DFT results

When AlNbO4 [Pnc2] (+1.6% uniaxial strain along [100]) is calculated with LDA, the energy relative to the unstrained structure is 2.413 meV atom⁻¹ and the σ (uniaxial, tension positive) is 4.931 GPa.

When AgSeO4 [P-1] is calculated with r²SCAN, the formation energy is -0.45 eV/atom.